compound; symmetry; case; theory; result
Pd3Au12In; P4/mmm; neutral In-on-Pd antisite (site 1 of 2), 32-atom cell, from the pure elements; SevenNet-0 (machine-learned potential); formation energy -0.35 eV
BaAuBiSe3; P21/m; -; GGA-PBEsol; volume 27.9 Å³ per atom